First-principles data

* Mg₃Zn₃S₅Se (P3m1): PET-MAD-S 1.6 (machine-learned potential) GH 25.32 GPa, VRH-averaged elastic modulus E 67.03 GPa, elastic modulus C11 100.2 GPa, elastic modulus C12 49.02 GPa, elastic modulus C13 39.30 GPa, elastic modulus C33 114.9 GPa